First-principles data

- O vacancy with 2 added H atoms near the amorphous HfO$_2$/amorphous InGa$_3$Zn$_2$O$_8$ interface, 2.5 Å into the a-InGa$_3$Zn$_2$O$_8$ from interface 1: r²SCAN (remark: one site in one model; shallow levels aren't counted; the passivant doesn't stay bonded at the defect; includes a wider rearrangement of the stack) stable charge q between the valence and conduction band edges of a-InGa$_3$Zn$_2$O$_8$ 4 e
- Sn_Ga point defect close to the interface of amorphous Al$_2$O$_3$ on amorphous InGa$_3$Zn$_2$O$_8$, 6.3 Å into the a-InGa$_3$Zn$_2$O$_8$ from interface 1: r²SCAN (remark: one site in one model; shallow levels aren't counted) stable charge q between the valence and conduction band edges of a-InGa$_3$Zn$_2$O$_8$ 1 e